diamond cubic silicon, Sb–Au defect pair (SbSi–AuSi), charge 0, spin 1, about C3v symmetry, nucleus: Si with 3 Si at 2.31 to 2.35 Å and 1 Au at 2.39 Å, 2.39 Å from the atom with the most spin, mean of 3 alike by hybrid DFT (HSE06) (remark: the ground state is unsure; the isotropic part lacks core polarization) => principal ²⁹Si hyperfine value (smallest in size) -33.6 MHz, principal ²⁹Si hyperfine value (middle in size) -33.9 MHz, principal ²⁹Si hyperfine value (largest in size) -79.7 MHz